With DFT-r2SCAN, we obtain for SnGeCO (#156) a V/N of 15.4 Å³ per atom.
Calculations on Mg5Hg3S4Se4 (R3m) with PET-OMAD-S (machine-learned potential) yield a V/N of 25.3 Å³ per atom.